Calculations on ZrCrN2 (R-3m, No. 166) with r2SCAN yield a magnetic moment of 0.51 μ_B/atom.
Calculations on CoAgCu (P3m1, No. 156) ([11-20]–[0001] shear strain: +3%) with PBEsol yield a magnetic moment of 0.00 μ_B/atom.
With PBEsol, we obtain for CaTiCl5 (C2/c, No. 15) (ε_[001] = +0.75%, uniaxial) a magnetic moment of 0.14 μ_B/atom.
With r2SCAN, we obtain for Cs2FeGaS4 (C2) a magnetic moment of 0.00 μ_B/atom.
With PBEsol, we obtain for Co2AgCu (P2/m) a magnetic moment of 0.82 μ_B/atom.
With LDA, we obtain for VReS3Te (P3m1) a magnetic moment of 0.07 μ_B/atom.
Calculations on RuFe2Pd (P4/mmm, No. 123) ((001) biaxial strain, ε∥ = -2.4%, ε⊥ = 0) with PBE (remark: doubtful) yield a magnetic moment of 0.00 μ_B/atom.
With LDA, we obtain for CdI2-type FeI2 ((0001) biaxial strain, ε∥ = -4.5%, ε⊥ = 0) a magnetic moment of 0.00 μ_B/atom.
Experiment gives unstrained Co2MnGa (cubic Heusler, Fm-3m) a saturation moment per atom of 1.01 μB. With AM05, we obtain for full-Heusler Co2MnGa (ε_[110] = +1.5%, uniaxial) a magnetic moment of 1.03 μ_B/atom.
With LDA, we obtain for MgMnAs2 (R3m, No. 160) (at the lattice parameters of MgIrAs2) a magnetic moment of 0.65 μ_B/atom.
Calculations on MgMnVO4 (Cmcm, No. 63) with PBE+U yield a magnetic moment of 0.57 μ_B/atom.
With LAK, we obtain for CrMnB8 (P2/m) a magnetic moment of 0.08 μ_B/atom.
With BLYP, we obtain for CuCrTiS4 (Ima2, No. 46) a magnetic moment of 0.42 μ_B/atom.
Calculations on an ultrathin sheet of AlFeP2S6 with r2SCAN yield a magnetic moment of 0.30 μ_B/atom.
With LDA, we obtain for BaSrRu2O6 (Fm-3m, No. 225) (biaxially strained by -0.5% in the (111) plane) a magnetic moment of 0.20 μ_B/atom.
With r2SCAN, we obtain for MnTaF7 (P2_1/m, No. 11) a magnetic moment of 0.56 μ_B/atom.